Computed values

half-Heusler LiInSn, (110) slab | r2SCAN+rVV10 | E_vac − EF 3.82 eV
ThMn2B2 in I4/mmm, (103) surface | DFT-r2SCAN | E_vac − EF 3.18 eV
CaPd4Si2 in P42/mnm, (201) surface | DFT-r2SCAN | E_vac − EF 4.04 eV
orthorhombic Ti3BO in Cmcm, #63, (023) slab | DFT-r2SCAN | E_vac − EF 4.09 eV
monoclinic V4Rh intermetallic in C2/m, #12, (601) slab | DFT-r2SCAN | E_vac − EF 3.79 eV
cubic niobium bismuth antimonide (Nb6BiSb) in F4_132, #210, (211) slab | DFT-r2SCAN | E_vac − EF 3.79 eV
cubic V2MoIn intermetallic in Fm-3m, #225, (310) slab | DFT-r2SCAN | E_vac − EF 3.92 eV
rhombohedral tantalum niobium germanide (Ta2Nb6Ge) in R-3, #148, (10-11) slab | DFT-r2SCAN | E_vac − EF 3.97 eV
WFe2 Laves phase, (11-22) slab | DFT-r2SCAN | E_vac − EF 4.42 eV
MgAu in P42/mmc, (112) surface | DFT-r2SCAN | E_vac − EF 4.20 eV
Co5Ni in P-3m1, (01-12) surface | DFT-r2SCAN | E_vac − EF 4.85 eV
tetragonal molybdenum silicide (Mo2Si) in I4/mcm, #140, (332) slab | DFT-r2SCAN | E_vac − EF 4.38 eV
TaVPt6 in P4/mmm, (112) surface | DFT-r2SCAN | E_vac − EF 5.14 eV
cubic TiTaMn6 intermetallic in Fm-3m, #225, (110) slab | DFT-r2SCAN | E_vac − EF 3.98 eV
orthorhombic RuO(OH) in Pmn2_1, #31, (110) slab | DFT-r2SCAN | E_vac − EF 4.55 eV
orthorhombic vanadium iron boride (VFe2B4) in Immm, #71, (141) slab | DFT-r2SCAN | E_vac − EF 4.51 eV